Calculated properties

r²SCAN predicts that a Cd-for-Mg substitution in MgTiZn<sub>6</sub> (P4/mmm) (1-in-4 replacement) has a cell parameter a of 4.011 Å, a c-axis lattice parameter of 7.547 Å, an average distance from the impurity site to the 12 nearest atoms of 2.827 Å and a change in average atomic volume of 0.323 %. r²SCAN predicts that a S-for-P substitution (next to 3 Ti and 3 V) in TiV<sub>3</sub>C<sub>2</sub>P<sub>2</sub> (P3m1) (1-in-8 replacement) has a cell parameter a of 3.101 Å, a c-axis lattice parameter of 10.93 Å, an average distance from the impurity site to the 6 nearest atoms of 2.466 Å and a change in average atomic volume of 0.074 %. r²SCAN gives Mo substituting for Fe (6-fold site) in La2Fe3 (P-3m1) (1 in 18) (remark: doubtful) a cell parameter a of 4.141 Å, a c-axis lattice parameter of 8.242 Å, an average distance from the impurity site to the 6 nearest atoms of 2.469 Å and a change in average atomic volume of 1.545 %. r²SCAN predicts that a Pb-for-Ga substitution in InMn<sub>2</sub>GaO<sub>6</sub> (R3) (1-in-4 replacement) has a cell parameter a of 5.211 Å, a c-axis lattice parameter of 13.80 Å, an average distance from the impurity site to the 6 nearest atoms of 2.433 Å and a change in average atomic volume of 1.689 %. r2SCAN+D3(BJ) predicts that a S-for-Te substitution in SbTeBr (P3m1) (1-in-9 replacement) has a cell parameter a of 4.155 Å, a c-axis lattice parameter of 6.699 Å, an average distance from the impurity site to the 3 nearest atoms of 2.665 Å and a change in average atomic volume of -1.067 %. r²SCAN predicts that Si substituting for Ge in Sr3GeO5 (I4/mcm) (1 in 4) has a cell parameter a of 6.879 Å, a c-axis lattice parameter of 11.13 Å, an average distance from the impurity site to the 4 nearest atoms of 1.637 Å and a change in average atomic volume of -0.999 %. Experimentally, YAgSe2 (orthorhombic, AgErSe2 type, P212121) has a density of 5.79 g/cm³ (X-ray density). HSE predicts that YAgSe<sub>2</sub> (P-3m1) has a cell parameter a of 4.074 Å, a c-axis lattice parameter of 6.746 Å, a crystal density of 6.075 g/cm3, a mean nearest-neighbour (NN) spacing of 2.881 Å and a min. internuclear distance of 2.868 Å. r²SCAN predicts that Mg substituting for Al in Cu3Al (Pmmn) (1 in 8) has a cell parameter a of 4.201 Å, a b-axis lattice constant of 5.163 Å, a c-axis lattice parameter of 4.481 Å, an average distance from the impurity site to the 12 nearest atoms of 2.623 Å and a change in average atomic volume of 0.844 %. HSE predicts that a two-dimensional (2D) nanosheet of HfS<sub>2</sub> has a cell parameter a of 3.649 Å and a thickness d from the bottommost to the topmost atom of 2.866 Å. HSE predicts that Ga<sub>2</sub>PAs (Pca2<sub>1</sub>) has a cell parameter a of 6.824 Å, a b-axis lattice constant of 6.830 Å, a c-axis lattice parameter of 6.820 Å, a crystal density of 5.126 g/cm3, a mean nearest-neighbour (NN) spacing of 2.370 Å and a min. internuclear distance of 2.333 Å. r²SCAN gives Pb<sub>6</sub>STe<sub>5</sub> (P-1) a cell parameter a of 4.557 Å, a b-axis lattice constant of 7.887 Å and a c-axis lattice parameter of 12.04 Å. r2SCAN+D3(BJ) predicts that a Sb-for-Te substitution (next to 3 Ta) in Hf<sub>2</sub>TaS<sub>4</sub>Te<sub>2</sub> (P3m1) (1-in-8 replacement) has a cell parameter a of 3.636 Å, a c-axis lattice parameter of 18.73 Å, an average distance from the impurity site to the 3 nearest atoms of 2.851 Å and a change in average atomic volume of -0.128 %. r²SCAN predicts that an In-for-Zn substitution in ScPd<sub>2</sub>Zn<sub>3</sub> (P6/mmm) (1-in-18 replacement) has a cell parameter a of 5.096 Å, a c-axis lattice parameter of 4.317 Å, an average distance from the impurity site to the 8 nearest atoms of 2.690 Å and a change in average atomic volume of 1.403 %. r²SCAN gives an In-for-Fe substitution in LiLa<sub>2</sub>FeO<sub>6</sub> (R-3) (1-in-4 replacement) (remark: not the ground state) a cell parameter a of 5.534 Å, a c-axis lattice parameter of 13.19 Å, an average distance from the impurity site to the 6 nearest atoms of 2.067 Å and a change in average atomic volume of 4.000 %. r²SCAN predicts that ScZr<sub>2</sub>Al (P4/mmm) has a cell parameter a of 4.377 Å and a c-axis lattice parameter of 4.380 Å. r²SCAN predicts that CuIn<sub>2</sub>PSe<sub>2</sub> (I-4m2) has a cell parameter a of 4.147 Å and a c-axis lattice parameter of 17.43 Å. r²SCAN gives CaIr<sub>2</sub>Sn<sub>2</sub> (P4/nmm) a cell parameter a of 4.400 Å, a c-axis lattice parameter of 11.06 Å, a crystal density of 10.26 g/cm3, a mean nearest-neighbour (NN) spacing of 2.766 Å and a min. internuclear distance of 2.608 Å. r²SCAN gives Al substituting for Zn in Sr5Mg4Zn (P4/mmm) (1 in 4) a cell parameter a of 4.074 Å, a c-axis lattice parameter of 21.27 Å, an average distance from the impurity site to the 8 nearest atoms of 3.434 Å and a change in average atomic volume of 0.420 %. r²SCAN gives In<sub>4</sub>AlAs<sub>3</sub>Sb<sub>2</sub> (P1) a cell parameter a of 4.369 Å, a b-axis lattice constant of 6.186 Å and a c-axis lattice parameter of 11.64 Å. r²SCAN predicts that an As-for-P substitution in Ca<sub>2</sub>Cu<sub>4</sub>Si<sub>3</sub>P (P4mm) (1-in-4 replacement) has a cell parameter a of 4.012 Å, a c-axis lattice parameter of 9.921 Å, an average distance from the impurity site to the 5 nearest atoms of 2.487 Å and a change in average atomic volume of 0.832 %. r²SCAN predicts that TiTaNb (I4mm) has a cell parameter a of 3.312 Å, a c-axis lattice parameter of 9.690 Å, a crystal density of 10.05 g/cm3, a mean nearest-neighbour (NN) spacing of 2.815 Å and a min. internuclear distance of 2.796 Å. r²SCAN predicts that ZrTa<sub>2</sub>Fe<sub>3</sub> (P4/mmm) has a cell parameter a of 3.087 Å, a c-axis lattice parameter of 9.414 Å, a crystal density of 11.49 g/cm3, a mean nearest-neighbour (NN) spacing of 2.650 Å and a min. internuclear distance of 2.611 Å. HSE06+D3 gives InGa<sub>3</sub>Te<sub>2</sub>Se<sub>2</sub> (Cm) a cell parameter a of 17.14 Å, a b-axis lattice constant of 3.975 Å, a c-axis lattice parameter of 6.898 Å, a crystal density of 5.259 g/cm3, a mean nearest-neighbour (NN) spacing of 2.546 Å and an angle between the a and c axes of the conventional cell of 98.00 deg. GGA-PBEsol gives a Zr-for-Y substitution (6-fold site) in MgY<sub>2</sub>O<sub>4</sub> (Imma) (1-in-8 replacement) a cell parameter a of 6.498 Å, a b-axis lattice constant of 6.572 Å, a c-axis lattice parameter of 8.952 Å, an average distance from the impurity site to the 6 nearest atoms of 2.133 Å and a change in average atomic volume of -1.213 %.